{"compound": "Cu Σ9(221) GB with interstitial C at site 3", "method": "HSE06 (VASP, on a learned potential's structure, coarse mesh)", "segregation energy per defect [eV]": -0.31}
{"compound": "(112̄2) grain boundary in Ru with S at interstitial site 1 and vacancies at both the expanded site and the compressed site", "method": "PET-MAD (a learned potential)", "segregation energy per defect [eV]": -1.01, "excess volume [Å]": 1.15}
{"compound": "a Σ5(310) grain boundary in Mo with its roomy atom taken out and its tight atom taken out", "method": "r2SCAN (VASP, on a learned potential's structure, cutoff ev: 450, mesh ang: 32, semicore: True)", "segregation energy per defect [eV]": -3.06, "boundary energy [J/m²]": 1.854}
{"compound": "Σ3 twist (110) molybdenum grain boundary with an impurity C atom occupying interstice 2", "method": "DFT (r2SCAN)", "segregation energy per defect [eV]": -1.24, "boundary energy [J/m²]": -0.24, "excess volume [Å]": 0.265, "specific resistance [fΩ m²]": 0.868}
{"compound": "Σ3(111) Mo GB with S inserted in cavity 1", "method": "r2SCAN (VASP, on a learned potential's structure, cutoff ev: 450, mesh ang: 32, semicore: True)", "segregation energy per defect [eV]": -2.25}
{"compound": "Σ5(210) copper grain boundary with sulfur segregated to interstitial site 1 in a 2-fold supercell", "method": "r2SCAN (our DFT code, on a learned potential's structure, mesh ang: 32)", "segregation energy per defect [eV]": -0.96}
{"compound": "C-decorated (101̄5) grain boundary of Ru (interstitial site no. 2)", "method": "PET-MAD (a learned potential)", "segregation energy per defect [eV]": -1.27, "excess volume [Å]": 0.278}
{"compound": "a (11-24) grain boundary in Ru with O in hole 2", "method": "LDA (VASP, on a learned potential's structure, mesh ang: 32)", "segregation energy per defect [eV]": -1.51}
{"compound": "a Σ5(210) grain boundary in Cu with O in hole 2, in a 2-fold cell", "method": "r2SCAN (VASP, on a learned potential's structure, cutoff ev: 450, mesh ang: 32)", "segregation energy per defect [eV]": -1.08, "boundary energy [J/m²]": 0.4}
{"compound": "a Σ9(114) grain boundary in W with its roomy atom taken out", "method": "DFT (r2SCAN)", "segregation energy per defect [eV]": -3.42, "boundary energy [J/m²]": 2.65, "excess volume [Å]": 0.343, "specific resistance [fΩ m²]": 1.287}